[HSE06] W5As4 (I4/m), (110) surface, 6.8 Å film: work function = 4.15 eV